formula; system; functional; remark; result
pristine Cu(110); ordered monolayer of the carboxylic acid C13H26O2 (R-COOH → RCOO* + ½ H2, R = dodecyl), coverage 3.72 molecules nm⁻², 1 per surface cell; rev-vdW-DF2; -; "number of gauche torsions along the tails, N_g 0 per cell; average number of bonds to the surface 2 per molecule; mean d(O_mol–Cu_surf) 1.94 Å"
α-quartz SiO2(10-10) with 7.6 vicinal silanols per nm²; ordered monolayer of the aminosilane C14H16F17NSi (O-H* + R-SiMe2(NMe2) → O-SiMe2R* + HNMe2, R = 1H,1H,2H,2H-perfluorodecyl), coverage 2.55 molecules nm⁻², 2 per surface cell; rev-vdW-DF2; -; "number of gauche torsions along the tails, N_g 0 per cell; average number of bonds to the surface 1 per molecule; mean d(Si_mol–O_surf) 1.71 Å"
bare Rh(111); ordered monolayer of the amine C12H27N (R-NH2 → RNH2*, R = dodecyl), 5.36 molecules per nm², 1 per cell; rev-vdW-DF2; -; "number of gauche torsions along the tails, N_g 0 per cell; average number of bonds to the surface 1 per molecule; N(molecule)–Rh(surface) bond length 2.16 Å"
pristine Re(0001); ordered monolayer of the carboxylic acid C5H10O2 (R-COOH → RCOO* + ½ H2, R = butyl), coverage 3.81 molecules nm⁻², 1 per surface cell; rev-vdW-DF2; -; "number of gauche torsions along the tails, N_g 0 per cell; average number of bonds to the surface 2 per molecule; mean d(O_mol–Re_surf) 2.14 Å"
bare MgO(100); ordered monolayer of the phosphonic acid C10H6F17O3P (R-PO(OH)2 → RPO3H* + H*, R = 1H,1H,2H,2H-perfluorodecyl, H* on a surface anion), 2.84 molecules per nm², 1 per cell; rev-vdW-DF2; -; "number of gauche torsions along the tails, N_g 0 per cell; average number of bonds to the surface 2 per molecule; mean d(O_mol–Mg_surf) 2.05 Å"
bare (10-10) surface of GaN; ordered monolayer of the phosphonic acid C6H6F9O3P (R-PO(OH)2 → RPO3H* + H*, R = 1H,1H,2H,2H-perfluorohexyl, H* on a surface anion), coverage 2.03 molecules nm⁻², 1 per surface cell; rev-vdW-DF2; protons moved, so the layer isn't quite the equation's product; "number of gauche torsions along the tails, N_g 0 per cell; average number of bonds to the surface 2 per molecule; mean d(O_mol–Ga_surf) 1.85 Å"
bare wurtzite ZnO(10-10); ordered monolayer of the phosphonic acid C11H25O3P (R-PO(OH)2 → RPO3H* + H*, R = undecyl, H* on a surface anion), coverage 3.98 molecules nm⁻², 2 per surface cell; rev-vdW-DF2; a proton has passed between the heads, so the equation gives their average form; "number of gauche torsions along the tails, N_g 0 per cell; average number of bonds to the surface 1.5 per molecule; mean d(O_mol–Zn_surf) 1.93 Å"
pristine Ta(110); ordered monolayer of the carboxylic acid C12H22O2 (R-COOH → RCOO* + ½ H2, R = undec-10-enyl), coverage 3.72 molecules nm⁻², 2 per surface cell; rev-vdW-DF2; a carboxylate has bent over, and binds through its carbon too; "number of gauche torsions along the tails, N_g 0 per cell; average number of bonds to the surface 7.5 per molecule; mean d(O_mol–Ta_surf) 2.18 Å; mean d(C_mol–Ta_surf) 2.54 Å"